First-principles data

Crystal & Space group & System & Theory & Result \\
\hline
Y2Pd2Al & P4/mbm & (100) surface, 11.1 Å film & DFT-r2SCAN & near-Fermi-level density of states (DOS, window half-width ≈ 0.2 eV) 0.606 states/eV per atom \\
PdCuIn4 & P4/mmm & - & HSE12s & calculated VBM–CBM gap 0.00 eV \\
NiWO4 & P2/c & Fe substituting for Ni, 1 in 4 & PBEsol+DMFT & highest long-lived on-site d-electron moment in the paramagnetic (PM) phase 3.723 μB; maximum instantaneous local moment of a d shell 3.764 μB \\
chalcopyrite MgSiAs2 & I-42d & In substituting for Si, 1 in 16 & PET-OMAD-S+D3(BJ) (machine-learned potential) & substitutional energy 0.44 eV \\
Fe13Ga9 & C2/m & neutral Fe vacancy (site 5 of 6), 44-atom cell & DFT-PBEsol & near-Fermi-level density of states (DOS, window half-width ≈ 0.4 eV) 0.779 states/eV per atom; spin polarisation in the vicinity of the Fermi level -42.10 %; total spin magnetic moment of the cell 49.78 μB; largest local magnetic moment (spin contribution) 2.276 μB \\
MoNi5 & Cmmm & (100) surface, 5.3 Å film & DFT-r2SCAN & near-Fermi-level density of states (DOS, window half-width ≈ 0.2 eV) 1.248 states/eV per atom \\
monoclinic La6GeTe3S2 & C2/m & (010) slab, 6.4 Å slab & DFT-HSE06 & calculated VBM–CBM gap 0.00 eV \\
Ta3WMo & C2/m & (010) surface, 9.1 Å film & DFT-r2SCAN & γ_surf 2.86 J/m² \\